Computed values

At the r2SCAN+rVV10 level, a (301)-oriented surface of LiPd₂Al intermetallic (I4/mmm) shows a surface energy σ of 1.67 J/m2.